First-principles data

crystal & space group & system & method & remark & result \\
\hline
Ta2N & P-31m & Br trapped at a vacancy of N, the lowest of the inequivalent N sites, Br next to 6 Ta and 3 N & r2SCAN & - & Bader charge on Br -1.13 e; QTAIM atomic basin volume of Br 16.9 Å3 \\
Ga-Zn-O in the amorphous phase (Ga:Zn at. ratio 2:1) & - & O atom (neighbours Ga at 1.82 Å (which has 4 O), Ga at 1.83 Å (4 O), Zn at 2.03 Å (4 O)), quenched structure 3, no defects & HSE06 ΔSCF on r2SCAN geometries & not checked against measurements; a learned potential made the glass & O 1s BE shift vs. mean O BE of the defect-free film 0.04 eV \\
amorphous HfO2 surface with OH at an areal density of 6.7 nm⁻² & - & F atom (bonded to C) of intact adsorbed CH2F2, surface coverage 0.84 nm⁻² & HSE06 ΔSCF on r2SCAN+rVV10 geometries & its lab check passed, but had no case like this; one small patch, and a learned potential made the glass & binding energy E_b of the fluorine 1s level with respect to the vacuum level of the surface without adsorbates (calibrated to one measured line) 692.62 eV \\
clean Si(111)-2×2 with adatoms & - & band of the bend of SiH bonded to three Si (2 modes per cell) at the reacting site after the step SiH2Cl2(g) → SiHCl2* + H* (at an adatom and the nearest rest atom (bare Si and bare Si)), 1.5 nm² cell & r2SCAN+rVV10 & the product may have lower forms & intensity-weighted harmonic frequency ΣI_iω_i/ΣI_i 627 cm^-1; harmonic frequency with H replaced by D 467 cm^-1 \\
the reaction Ru(acac)2(CO)2* → Ru(acac)2(CO)* + CO* on Al-terminated RuAl(100) precovered with 11.2 H per nm² & - & 1.61 nm² cell, acac: acetylacetonate & harmonic transition-state theory on RPBE//rev-vdW-DF2 & may be too fast, as any rise to the separated fragments isn't counted & log10 k_fwd (s⁻¹) at 200 °C 2.1; log10 k_fwd (s⁻¹) at 300 °C 4.1; log10 k_fwd (s⁻¹) at 400 °C 5.5 \\
the reaction O3* → O2* + O* on Ir(211) precovered with 1.6 hfac per nm² & - & 1.82 nm² cell, hfac: hexafluoroacetylacetonate & harmonic transition-state theory on optB88-vdW//rev-vdW-DF2 & the same calculation in rev-vdW-DF2 missed its lab check on clean surfaces' barriers; a stray imaginary mode, so a lower structure may lie near; no saddle was found on the path; may be too fast, as any rise to the separated fragments isn't counted & log10 of the reverse rate coefficient in s⁻¹ per surface site at 300 °C, for unit coverages of the reacting species -10.2 \\
pristine copper (110) substrate & - & Mo atom (in ClMoO2; bonded to 2 O and Cl, and to 2 Cu of the surface) of the adsorbed product of the step MoO2Cl2 → MoO2Cl* + Cl*, surface coverage 0.93 nm⁻² & r2SCAN+rVV10 & not fully relaxed in its magnetic state; the product may have lower forms & shortest Mo-O bond distance 1.74 Å; maximum Mo–O bond length 1.81 Å; internuclear distance of the molybdenum-chlorine bond 2.37 Å; shortest Mo–Cu_surf bond distance 2.62 Å; maximum bond length r_max(Mo–Cu_surf) 2.64 Å; height above the topmost non-hydrogen atom of the adsorbate-free surface 1.5 Å \\
Fe_4/ZnO(10-10) (wurtzite, bare surface) & - & most favorable adsorption geometry found, cluster unreacted with the surface & HSE06+D3(BJ)//r2SCAN+rVV10 & the same calculation in r2SCAN+rVV10 missed its lab check; the program warned about an electronic state; the flat form isn't level & energy gain per atom on clustering of isolated adatoms (positive if clustering is favorable) 0.24 eV; per-atom atomization energy of the supported cluster, to free atoms and the bare surface 2.50 eV \\